Simulation summary

ωB97M-V//ωB97X-D3(BJ) predicts that gaseous RuO2 (name: ruthenium dioxide) (remark: not checked against measurements) has an adiabatic ionization energy of 10.07 eV, a vertical electron affinity of 2.15 eV, an adiabatic electron affinity of 2.26 eV and an anion vertical detachment energy of 2.33 eV.
PBE0-D3(BJ)//ωB97X-D3(BJ) gives gaseous SF3 (name: sulfur trifluoride) an adiabatic ionization energy of 8.45 eV.
ωB97M-V//ωB97X-D3(BJ) predicts that gaseous InH(iPr) (name: hydrido(isopropyl)indium) (remark: not checked against measurements) has an adiabatic ionization energy of 6.05 eV.
B2GP-PLYP-D3(BJ)//ωB97X-D3(BJ) predicts that gaseous Sc(OH) (name: hydroxoscandium) (remark: not checked against measurements) has an adiabatic ionization energy of 6.29 eV, a vertical electron affinity of 0.26 eV, an adiabatic electron affinity of 0.42 eV and an anion vertical detachment energy of 0.58 eV.
r2SCAN-D4//ωB97X-D3(BJ) gives gaseous ZnMe(nBu) (name: butyl(methyl)zinc) (remark: not checked against measurements) an adiabatic ionization energy of 8.02 eV.
B2GP-PLYP-D3(BJ)//ωB97X-D3(BJ) predicts that gaseous Ga(CH2Ph)Cl2 (name: (benzyl)dichlorogallium) (remark: not checked against measurements) has an adiabatic ionization energy of 8.48 eV, an adiabatic electron affinity of 1.36 eV and an anion vertical detachment energy of 2.52 eV.
B2GP-PLYP-D3(BJ)//ωB97X-D3(BJ) predicts that gaseous RhCl(NH2) (name: amidochlororhodium) (remark: not checked against measurements; a ground state's spin is unsure) has an adiabatic ionization energy of 8.84 eV and an adiabatic electron affinity of 2.41 eV.
r2SCAN-D4//ωB97X-D3(BJ) gives gaseous BCl2Br (name: bromodichloroborane) an adiabatic ionization energy of 10.58 eV.